DFT results

The etch step (*O)SiF(CH3)2 + HF(g) + NH3(g) → *OH + NH3(g) + SiF2(CH3)2(g) (HF breaking the last Si-O back bond, with NH3 as the proton's relay) on α-cristobalite SiO2(101) with 4.9 single silanols per nm² (1.63 nm² cell) was studied in RPBE//r2SCAN+rVV10 (remark: r2SCAN+rVV10 missed its lab check on barriers; a barrierless path may exist; a higher saddle may lie on the way; a proton is already shared or passed in the adsorbed state), where its energy barrier from the adsorbed reactants to the transition state equals 0.99 eV and its largest forward energy span between any two states of the reaction profile, including desorption equals 0.99 eV.